DFT results

We ran LDA+SOC on AuPd2In [P-3m1, #164] (remark: doubtful) and found that its electronic DOS in a window of about ±0.2 eV centered on the Fermi energy is 0.447 states/eV per atom and its Fermi-surface average of v_F is 6.296 10⁵ m/s. When ScRu (Pm-3m) is measured, the Young's modulus is 155 GPa (B2). When B2 ScRu is calculated with PBEsol, the electronic DOS in a window of about ±0.2 eV centered on the Fermi energy is 0.902 states/eV per atom, the Fermi-surface average of v_F is 5.299 10⁵ m/s, the Hill shear modulus is 57.40 GPa, the VRH Young's modulus is 153.5 GPa, the single-crystal elastic constant C11 is 257.0 GPa and the single-crystal elastic constant C12 is 106.7 GPa. When L12 NaPb3 is calculated with r2SCAN, the electronic DOS in a window of about ±0.2 eV centered on the Fermi energy is 0.482 states/eV per atom. When TaNb3 [P4/mmm, #123] is calculated with PBE+SOC, the electronic DOS in a window of about ±0.2 eV centered on the Fermi energy is 1.480 states/eV per atom and the Fermi-surface average of v_F is 4.734 10⁵ m/s. We ran WC on Nb3Ag [Cmmm, #65] (in the Mo3Ag lattice) and found that its electronic DOS in a window of about ±0.2 eV centered on the Fermi energy is 0.676 states/eV per atom and its Fermi-surface average of v_F is 4.837 10⁵ m/s. We ran PBEsol on ZrMo2 Laves phase ((001)-plane biaxial strain: +1.2%) and found that its electronic DOS in a window of about ±0.2 eV centered on the Fermi energy is 0.553 states/eV per atom, its orientationally averaged unscreened plasma frequency is 5.071 eV, its basal-plane Drude plasma energy ħω_p is 5.105 eV, its intraband plasma frequency ω_p (E ∥ c) is 5.002 eV, its ρ_0λ averaged over transport directions is 11.58 10⁻¹⁶ Ω m² and its basal-plane ρλ is 11.47 10⁻¹⁶ Ω m². We ran PBEsol on α-MoB2 [P6/mmm] (at 8 GPa) and found that its electronic DOS in a window of about ±0.2 eV centered on the Fermi energy is 0.469 states/eV per atom, its Fermi-surface average of v_F is 6.757 10⁵ m/s, its orientationally averaged unscreened plasma frequency is 8.538 eV, its basal-plane Drude plasma energy ħω_p is 8.148 eV, its intraband plasma frequency ω_p (E ∥ c) is 9.268 eV and its ρ_0λ averaged over transport directions is 5.057 10⁻¹⁶ Ω m². When NbVSi [P3m1, #156] is calculated with SCAN, the electronic DOS in a window of about ±0.2 eV centered on the Fermi energy is 0.525 states/eV per atom and the Fermi-surface average of v_F is 4.891 10⁵ m/s. We ran PBE on rock-salt LaSe [Fm-3m] (+1.5% biaxial strain in the (001) plane) and found that its electronic DOS in a window of about ±0.2 eV centered on the Fermi energy is 0.637 states/eV per atom, its Fermi-surface average of v_F is 6.532 10⁵ m/s, its energy relative to the unstrained structure is 6.896 meV per atom and its average of the two in-plane principal stresses (tension taken as positive) is 2.500 GPa. We ran PBE on breithauptite (nickel antimonide) [P6_3/mmc, #194] and found that its electronic DOS in a window of about ±0.2 eV centered on the Fermi energy is 0.542 states/eV per atom and its Fermi-surface average of v_F is 5.935 10⁵ m/s. We ran LDA on AlB2-type magnesium diboride (ε_[0001] = -1.6%, uniaxial) and found that its electronic DOS in a window of about ±0.2 eV centered on the Fermi energy is 0.232 states/eV per atom and its Fermi-surface average of v_F is 8.427 10⁵ m/s. When C15 CaNi2 [Fd-3m] is calculated with PBEsol, the electronic DOS in a window of about ±0.2 eV centered on the Fermi energy is 0.898 states/eV per atom, the orientationally averaged unscreened plasma frequency is 3.218 eV and the ρ_0λ averaged over transport directions is 11.75 10⁻¹⁶ Ω m². When Au3Pb [Pm-3m, #221] is calculated with vdW-DF, the electronic DOS in a window of about ±0.2 eV centered on the Fermi energy is 0.324 states/eV per atom, the Fermi-surface average of v_F is 8.617 10⁵ m/s, the Hill shear modulus is 8.85 GPa, the VRH Young's modulus is 25.55 GPa, the single-crystal elastic constant C11 is 84.08 GPa and the single-crystal elastic constant C12 is 72.19 GPa. When TiTaRu2 [P-6m2, #187] is calculated with r2SCAN, the electronic DOS in a window of about ±0.2 eV centered on the Fermi energy is 0.909 states/eV per atom, the Fermi-surface average of v_F is 3.695 10⁵ m/s, the orientationally averaged unscreened plasma frequency is 5.212 eV, the basal-plane Drude plasma energy ħω_p is 5.877 eV, the intraband plasma frequency ω_p (E ∥ c) is 3.522 eV and the ρ_0λ averaged over transport directions is 8.521 10⁻¹⁶ Ω m². We ran r2SCAN on LaPd2Ge2 [I4/mmm] and found that its electronic DOS in a window of about ±0.2 eV centered on the Fermi energy is 0.505 states/eV per atom. When TiHfCP [P3m1, #156] is calculated with r2SCAN, the electronic DOS in a window of about ±0.2 eV centered on the Fermi energy is 0.548 states/eV per atom, the Fermi-surface average of v_F is 3.060 10⁵ m/s, the orientationally averaged unscreened plasma frequency is 3.478 eV, the basal-plane Drude plasma energy ħω_p is 3.626 eV, the intraband plasma frequency ω_p (E ∥ c) is 3.159 eV and the ρ_0λ averaged over transport directions is 13.90 10⁻¹⁶ Ω m². We ran AM05 on MoSiAs [P4/nmm, #129] and found that its electronic DOS in a window of about ±0.2 eV centered on the Fermi energy is 0.570 states/eV per atom. When β-cobalt aluminide is calculated with AM05, the electronic DOS in a window of about ±0.2 eV centered on the Fermi energy is 0.421 states/eV per atom, the orientationally averaged unscreened plasma frequency is 4.060 eV and the ρ_0λ averaged over transport directions is 16.81 10⁻¹⁶ Ω m². We ran r2SCAN on AuGa2 [Fm-3m] (+2.4% uniaxial strain along [001], other dimensions held) and found that its electronic DOS in a window of about ±0.2 eV centered on the Fermi energy is 0.299 states/eV per atom, its Fermi-surface average of v_F is 11.58 10⁵ m/s, its orientationally averaged unscreened plasma frequency is 7.707 eV, its basal-plane Drude plasma energy ħω_p is 7.618 eV, its intraband plasma frequency ω_p (E ∥ c) is 7.883 eV and its ρ_0λ averaged over transport directions is 10.39 10⁻¹⁶ Ω m². When Cd3Se2Te [P-3m1, #164] is calculated with AM05, the electronic DOS in a window of about ±0.2 eV centered on the Fermi energy is 0.222 states/eV per atom. When IrO2 [P42/mnm] (-2.25% biaxial strain in the (100) plane) is calculated with LDA, the electronic DOS in a window of about ±0.2 eV centered on the Fermi energy is 0.473 states/eV per atom. When CuAl6 [R-3, #148] is calculated with PBEsol, the electronic DOS in a window of about ±0.2 eV centered on the Fermi energy is 0.377 states/eV per atom. When W3Ag [Cmmm, #65] is calculated with WC, the electronic DOS in a window of about ±0.2 eV centered on the Fermi energy is 0.627 states/eV per atom and the Fermi-surface average of v_F is 5.293 10⁵ m/s. We ran LDA on B11 ZrAg and found that its electronic DOS in a window of about ±0.2 eV centered on the Fermi energy is 0.547 states/eV per atom and its Fermi-surface average of v_F is 4.950 10⁵ m/s.